Simulation summary

| Compound | Symmetry | Functional | Remark | Enthalpy of formation [eV atom⁻¹] | experiment |
|---|---|---|---|---|---|
| TiTa2Al9 | C2/m, #12 | LDA | - | -0.37 | - |
| Mg3PbO4 | I4mm, #107 | PBE+D3(BJ) | - | -2.00 | - |
| Sc3TaO7 | C2221, #20 | MACE-MPA-0 (machine-learned potential) | - | -3.43 | - |
| half-Heusler NiMnSb | - | PET-OMat-S (machine-learned potential) | - | -0.21 | - |
| Ga2Al3P2As3 | Cm, #8 | r2SCAN+D3(BJ) | doubtful: it includes the strain energy of another functional's geometry | -0.57 | - |
| Zr3NbN4 | Pm-3m | PBE | - | -1.56 | - |
| Ti4Ge2Ni3Si3 | C2, #5 | r2SCAN | - | -0.34 | - |
| AlIn5PAs5 | Pm, #6 | PBEsol | - | -0.23 | - |
| CdSnS2 | P4/mmm, #123 | PBE | doubtful: it includes the strain energy of another functional's geometry | -0.43 | - |
| IrPdGe | P4/nmm, #129 | SevenNet-l3i5 (machine-learned potential) | - | -0.27 | - |
| Hg2Zn3S4Se | R3m | PBEsol | - | -0.51 | - |
| Hf4ZrN5 | Immm, #71 | rev-vdW-DF2 | doubtful: it includes the strain energy of another functional's geometry | -2.05 | - |
| BaSrSi4 | I-4m2, #119 | PBE+D3(BJ) | doubtful: it includes the strain energy of another functional's geometry | -0.39 | - |
| Ga2Al4AsPSb4 | P3m1 | PET-OMat-S+D3(BJ) (machine-learned potential) | - | -0.16 | - |
| Ge2Sb2Te5 | Cm | PET-OMat-S (machine-learned potential) | - | -0.08 | Ge2Sb2Te5 (layered tetradymite-like, P-3m1): formation enthalpy -96.16 kJ/mol, or -0.1107 eV/atom (298 K, silver-saturated, extrapolated from 455-505 K, EMF of galvanic cells) |
| GaAl3PAs3 | Pm | PBEsol+D3 | doubtful: it includes the strain energy of another functional's geometry | -0.42 | - |
| Ta2Nb4CN2 | C2 | r2SCAN | - | -0.94 | - |
| YGaAl2O6 | R3 | PBEsol | - | -2.87 | - |
| TiCrH | Amm2, #38 | PBEsol | - | -0.11 | - |
| Al5PAs4 | Imm2 | PBEsol | - | -0.46 | - |
| ZrMoS4 | Pmmn | PBE | doubtful: it includes the strain energy of another functional's geometry | -0.98 | - |
| Pt6LiPd3 | Pm | PBEsol | - | -0.16 | - |
| BaTa2O6 | Pbam, #55 | SevenNet-l3i5 (machine-learned potential) | - | -3.01 | - |
| AlIn3Sb3N | R3m, #160 | LDA | - | -0.01 | - |